Calculated properties

With r2SCAN meta-GGA, we obtain for diffusion of the pair of substitutional Al and a vacancy on Ti sites along the Σ3 (111)[1-10] symmetric tilt grain boundary in rock-salt TiN (remark: not checked against measurements) an E_segr vs the same defect in bulk TiN (<0 = bound) of 0.07 eV.